Calculated properties

r2SCAN gives CaPbHf₂O₆ [#44] (+3% isotropic strain within the (100) plane) a maximum first-shell Pb–neighbour separation r_max of 2.633 Å and an out-of-plane strain ε⊥ for the (100) orientation of -2.104 %. PBEsol gives CaYPd4Zn2 [P-6m2] a C33 of 111.6 GPa, a C44 of 34.08 GPa, a Poisson's ratio (Hill) of 0.322, a longitudinal wave velocity of the polycrystalline aggregate of 4.198 km/s, a transverse sound velocity vt of the polycrystalline aggregate of 2.149 km/s and a θD from elastic constants of 272.1 K. PET-MAD-S 1.6 (machine-learned potential) gives sodium azide (NaN₃) [#140] a wavenumber of the lowest-lying optical phonon at the Brillouin zone centre (negative if imaginary) of 106.8 cm^-1. r2SCAN gives Y₄RuCu₃ [#123] a bulk resistivity at room temperature of 23 micro-ohm cm.